reaction Ru(C2H5)Cp(CO)2* → Ru(C2H4)Cp(CO)2* + H* on Ru(10-15) precovered with 11.8 H per nm², surface cell area 1.69 nm² by rev-vdW-DF2 (remark: this method missed its lab check on clean surfaces' barriers; the barrier may be too high, as the path starts above the reactants' lowest state) -> transition-state energy relative to the adsorbed reactant 1.32 eV, apparent activation barrier, referenced to the gas-phase reactant -0.74 eV
the reaction Hf(CH3)* → Hf* + CH3* on Si-terminated HfSi(210) (axes b < c < a) by r2SCAN+rVV10//rev-vdW-DF2 (remark: the same calculation in rev-vdW-DF2 missed its lab check) -> transition-state energy relative to the adsorbed reactant 1.62 eV
decomposition of SiH3N(CH3)2* to N(CH3)2* + SiH3* on CH2CHCH2-covered Ni/Si-terminated NiSi(111) at 1.7 CH2CHCH2/nm², surface cell area 1.16 nm² by r2SCAN+rVV10//rev-vdW-DF2 (remark: the same calculation in rev-vdW-DF2 missed its lab check on clean surfaces' barriers; an adsorbed state may be short-lived) -> transition-state energy relative to the adsorbed reactant 0.22 eV
HCHO* → CH2* + O* on Rh(111) precovered with 9.9 CO/nm², surface cell area 1.01 nm² by RPBE//rev-vdW-DF2 (remark: the reactant is unbound in this method, so this means little) -> transition-state energy relative to the adsorbed reactant 1.78 eV
CH2NH* → CH2N* + H* on the Sc/Si-terminated ScSi(010) surface (lattice constants c < a < b) by RPBE//rev-vdW-DF2 -> transition-state energy relative to the adsorbed reactant 1.15 eV, apparent activation barrier, referenced to the gas-phase reactant 0.00 eV
reaction HF* → F* + H* on Al/Cu-terminated η2-CuAl(001) (axes b < c < a) by optB88-vdW//rev-vdW-DF2 (remark: the same calculation in rev-vdW-DF2 missed its lab check) -> transition-state energy relative to the adsorbed reactant 0.06 eV, apparent activation barrier, referenced to the gas-phase reactant -0.35 eV
bond scission in adsorbed CH3CH2CH2 yielding CH3CHCH2* + H* on the Si/Ti-terminated (131) plane of the C54 polymorph of TiSi2 (Miller indices for a < b < c) by r2SCAN+rVV10//rev-vdW-DF2 (remark: the same calculation in rev-vdW-DF2 missed its lab check) -> transition-state energy relative to the adsorbed reactant 0.78 eV
SiH3CH3* dissociation to CH3* and SiH3* on the Si-terminated Mo3Si(110) surface at a precoverage of 5.9 I nm⁻², surface cell area 1.35 nm² by RPBE//rev-vdW-DF2 (remark: the layer rearranges into a higher form than its reference, and a lower one may exist; the reactant is unbound in this method, so this means little) -> transition-state energy relative to the adsorbed reactant 2.48 eV
Co(CO)3(NO)* dissociation to Co(CO)3* and NO* on the Si-terminated CoSi2(111) surface at a precoverage of 8.1 Cl nm⁻², surface cell area 1.12 nm² by rev-vdW-DF2 (remark: this method missed its lab check on clean surfaces' barriers; the surface itself rearranges; only an estimate, as no saddle converged) -> transition-state energy relative to the adsorbed reactant 2.49 eV, apparent activation barrier, referenced to the gas-phase reactant 2.20 eV
Ta(NH)I3*-to-Ta(HI)NI2* step on an ε-TaN(10-11) slab terminated by N atoms by RPBE//rev-vdW-DF2 (remark: a pose with a barely broken bond is lower; the path's real top is probably higher; only an estimate, as no saddle converged) -> transition-state energy relative to the adsorbed reactant 0.95 eV
the reaction WO2Cl2* → WOCl2* + O* on Si-terminated tetragonal WSi2(112) precovered with 4.8 CH3 per nm², 1.24 nm² cell by optB88-vdW//rev-vdW-DF2 (remark: the same calculation in rev-vdW-DF2 missed its lab check on clean surfaces' barriers; the surface itself rearranges; the layer rearranges into a higher form than its reference, and a lower one may exist; the saddle has no imaginary mode on a rigid slab) -> transition-state energy relative to the adsorbed reactant 0.12 eV
CH3CH2I* → C2H5* + I* on acac-precovered Ir(111) (3.1 acac/nm²), 1.61 nm² cell, acac: acetylacetonate by optB88-vdW//rev-vdW-DF2 (remark: the same calculation in rev-vdW-DF2 missed its lab check on clean surfaces' barriers; the layer has a lower arrangement that the search missed; the layer rearranges into a higher form than its reference, and a lower one may exist; the search may have missed a lower arrangement of the layer; further bonds break past the saddle) -> transition-state energy relative to the adsorbed reactant 1.14 eV, apparent activation barrier, referenced to the gas-phase reactant 0.64 eV